compound; case; method; remark; result
cyclo[C(CHCH)CHCHCHCHCH]* + * → cyclo[C(CHC)CHCHCHCHCH]* + H* over Ru(10-11); -; optB88-vdW//rev-vdW-DF2; the same calculation in rev-vdW-DF2 missed its lab check; activation energy from the adsorbed reactant 0.48 eV
SiBr3(a) → SiBr2(a) + Br(a) on the Si-terminated (110) face of Mo3Si; -; r2SCAN+rVV10//rev-vdW-DF2; the same calculation in rev-vdW-DF2 missed its lab check; activation energy from the adsorbed reactant 0.22 eV
cyclo[CCHCH(O)CHCHCH]* + * → cyclo[CCH(O)CHCCHCH]* + H* over W(110); -; RPBE//rev-vdW-DF2; -; activation energy from the adsorbed reactant 1.18 eV
the reaction Al(N(CH3)2)(Me-amd)* → Al(N(CH3)2)* + Me-amd* on Al-terminated RuAl(100); Me-amd: N,N'-dimethylacetamidinate; RPBE//rev-vdW-DF2; -; activation energy from the adsorbed reactant 0.31 eV
the reaction CH3NHCH* → CH3NHC* + H* on Ir(111); -; r2SCAN+rVV10//rev-vdW-DF2; the same calculation in rev-vdW-DF2 missed its lab check; activation energy from the adsorbed reactant 0.70 eV
AlCl_ads → Al_ads + Cl_ads on the (111) surface of rhodium; -; optB88-vdW//rev-vdW-DF2; the same calculation in rev-vdW-DF2 missed its lab check; "activation energy from the adsorbed reactant 0.97 eV; transition-state energy referenced to the vapor-phase reactant -2.32 eV"
Cl transfer from adsorbed MoO2Cl2 to the Mo/Si-terminated tetragonal MoSi2(110) surface to give MoO2Cl* and Cl*; -; rev-vdW-DF2; "this method missed its lab check; it probably has a faster way to split"; "activation energy from the adsorbed reactant 0.29 eV; transition-state energy referenced to the vapor-phase reactant -3.42 eV"
the reaction CHOH* → CH* + OH* on Al/Co-terminated CoAl(110); -; RPBE//rev-vdW-DF2; -; activation energy from the adsorbed reactant 0.02 eV
the reaction SiF2CH3* → CH3* + SiF2* on Ni/Si-terminated NiSi(111); -; optB88-vdW//rev-vdW-DF2; "the same calculation in rev-vdW-DF2 missed its lab check; a stray imaginary mode, so a lower structure may lie near"; activation energy from the adsorbed reactant 1.01 eV
reaction chain-C6* → 2 CCC* on Co/Si-terminated CoSi(100); chain-C6: a chain of bare carbon atoms; r2SCAN+rVV10//rev-vdW-DF2; "the same calculation in rev-vdW-DF2 missed its lab check; the barrier may be far too high, as the path may not begin at the reactant's lowest pose; the slab's lower magnetic state isn't used"; activation energy from the adsorbed reactant 1.59 eV
elementary step CH2C(O)CHC(CH)O* + * → CH2C(O)CHC(C)O* + H* on Mo(111); -; RPBE//rev-vdW-DF2; -; activation energy from the adsorbed reactant 0.54 eV
bond scission of adsorbed SiI2CH3 that gives CH3* and SiI2* on the Si-terminated (10-12) surface of NbSi2; -; rev-vdW-DF2; this method missed its lab check; activation energy from the adsorbed reactant 1.12 eV
the reaction CHNH2* → CHNH* + H* on Al/Rh-terminated RhAl(110); -; RPBE//rev-vdW-DF2; -; activation energy from the adsorbed reactant 0.89 eV
the reaction RhH(PF3)4* → RhH(PF3)3* + PF3* on Si-terminated MnP-type RhSi(011) (axes b < a < c); -; RPBE//rev-vdW-DF2; the reactant is unbound in this method, so this means little; activation energy from the adsorbed reactant 1.01 eV
reaction SiCl* → Cl* + Si* on Si-terminated HfSi(210) (axes b < c < a); -; r2SCAN+rVV10//rev-vdW-DF2; the same calculation in rev-vdW-DF2 missed its lab check; activation energy from the adsorbed reactant 0.17 eV
CH3CHNC(CH3)NC(CH2)CH3* -> CH3C(CH2)NC(CH3)NCCH3* + H* on δ-Ni2Si(100) with Ni termination, in the b < a < c setting; -; optB88-vdW//rev-vdW-DF2; the same calculation in rev-vdW-DF2 missed its lab check; "activation energy from the adsorbed reactant 1.14 eV; transition-state energy referenced to the vapor-phase reactant -1.94 eV"
(CH3)3CN(a) → CH3C(CH2)(CH3)N(a) + H(a) on the Si-terminated (10-12) face of TaSi2; -; RPBE//rev-vdW-DF2; the surface itself rearranges; activation energy from the adsorbed reactant 1.85 eV
the reaction Ti(NH)F4* → Ti(HF)NF3* on N/Ti-terminated TiN(100); -; optB88-vdW//rev-vdW-DF2; the same calculation in rev-vdW-DF2 missed its lab check; activation energy from the adsorbed reactant 1.88 eV
decomposition of adsorbed Al(CH3)F to adsorbed AlF and adsorbed CH3 on Al/Ir-terminated IrAl(110); -; optB88-vdW//rev-vdW-DF2; the same calculation in rev-vdW-DF2 missed its lab check; activation energy from the adsorbed reactant 0.90 eV
the reaction CH3CH* → CH2CH* + H* on Sc/Si-terminated ScSi(010) (axes c < a < b); -; optB88-vdW//rev-vdW-DF2; the same calculation in rev-vdW-DF2 missed its lab check; activation energy from the adsorbed reactant 0.41 eV
breakup of surface-bound CH3NH into surface-bound CH2NH and H fragments on (021)-oriented, Si-terminated C49 TiSi2 (crystal axes chosen so that a < c < b); -; RPBE//rev-vdW-DF2; -; activation energy from the adsorbed reactant 1.68 eV
the reaction CHNH* → HCN* + H* on Mo/N-terminated β-Mo2N(001); -; r2SCAN+rVV10//rev-vdW-DF2; the same calculation in rev-vdW-DF2 missed its lab check; activation energy from the adsorbed reactant 1.17 eV
the reaction Ta(NH2)Cl2* → Ta(HCl)(NH)Cl* on N-terminated ε-TaN(10-11); -; rev-vdW-DF2; this method missed its lab check; activation energy from the adsorbed reactant 2.49 eV
decomposition AlBr2I* → AlBrI* + Br* over Al-terminated γ-TiAl(110); -; r2SCAN+rVV10//rev-vdW-DF2; "the same calculation in rev-vdW-DF2 missed its lab check; the slab's lower magnetic state isn't used"; "activation energy from the adsorbed reactant 0.10 eV; transition-state energy referenced to the vapor-phase reactant -2.21 eV"
elementary step SiCH3* + * → CH3* + Si* on Ni(111); -; r2SCAN+rVV10//rev-vdW-DF2; the same calculation in rev-vdW-DF2 missed its lab check; activation energy from the adsorbed reactant 1.46 eV
HCHO(a) → CH2(a) + O(a) on the Al-terminated (110) face of Al3Ti; -; optB88-vdW//rev-vdW-DF2; the same calculation in rev-vdW-DF2 missed its lab check; "activation energy from the adsorbed reactant 0.43 eV; transition-state energy referenced to the vapor-phase reactant -1.27 eV"
decomposition of adsorbed Sc(CH3)Br2 to adsorbed ScBr2 and adsorbed CH3 on Al/Sc-terminated Al3Sc(111); -; optB88-vdW//rev-vdW-DF2; the same calculation in rev-vdW-DF2 missed its lab check; activation energy from the adsorbed reactant 0.63 eV
the reaction vtms* → Si(CH3)3* + CH2CH* on Cu(111); vtms: vinyltrimethylsilane, SiC5H12; r2SCAN+rVV10//rev-vdW-DF2; the same calculation in rev-vdW-DF2 missed its lab check; "activation energy from the adsorbed reactant 0.80 eV; transition-state energy referenced to the vapor-phase reactant -0.11 eV"
SiFI3(a) → SiFI2(a) + I(a) on the Si-terminated (111) face of NiSi2; -; rev-vdW-DF2; "this method missed its lab check; the saddle is mainly another motion than the bond's breaking"; "activation energy from the adsorbed reactant 0.21 eV; transition-state energy referenced to the vapor-phase reactant -0.46 eV"
elementary step CH4* + * → CH3* + H* on Pt(111); -; RPBE//rev-vdW-DF2; the reactant is unbound in this method, so this means little; activation energy from the adsorbed reactant 0.98 eV
elementary step CH3CHCHC* → CH2CHCHC* + H* on the Ru/Si-terminated (110) surface of RuSi in the CsCl structure type; -; r2SCAN+rVV10//rev-vdW-DF2; the same calculation in rev-vdW-DF2 missed its lab check; activation energy from the adsorbed reactant 1.11 eV
CNH* dissociation into NH* and C* on the Al-terminated Al3Ta(110) surface; -; r2SCAN+rVV10//rev-vdW-DF2; the same calculation in rev-vdW-DF2 missed its lab check; activation energy from the adsorbed reactant 0.82 eV